Computed values

r2SCAN+rVV10 predicts that C6H2Br2ClF (No. 14) has an energy separation ΔE to the next valence band of 0.00 eV.
r2SCAN+rVV10 predicts that Ruddlesden–Popper Ba3Hf2S7 (No. 139) has an energy separation ΔE to the next valence band of 0.03 eV.
DFT (r2SCAN) predicts that half-Heusler HfCoSb has an energy separation ΔE to the next valence band of 0.00 eV.
r2SCAN+rVV10 gives K8As2Se (Immm) an energy separation ΔE to the next valence band of 0.00 eV.